gaseous Nb(NH2)⁺, quartet, cation of: amidoniobium | ωB97X-D3(BJ) | zero-point energy 0.655 eV
bare Mo(110), C atom (bonded to H, N and C, and to Mo of the surface; one of 2 alike) of intact adsorbed imidazole, coverage 0.89 per nm² | PBEsol ΔSCF on r²SCAN+rVV10 geometries (remark: its lab check passed, but had no case like this) | Fermi-referenced C 1s XPS binding energy calibrated to a single measured peak 284.81 eV
wurtzite CdS in P63mc, As on S's site | r²SCAN+rVV10 | Bader charge of the As atom in charge state +3 0.36 e | Bader charge of the As atom in charge state -1 -0.81 e
hydroxylated hexagonal La2O3(0001), with 10.0 OH per nm², reaction aniline → NHPh* + H* (by N-H scission), 1.20 nm² cell | ωB97M-V//r²SCAN+rVV10 (remark: r2SCAN+rVV10 missed its lab check on barriers; includes a rearrangement of the surface; the slab has a lower form; the surface has many forms, and lower ones may exist) | activation barrier from the adsorbed state 0.52 eV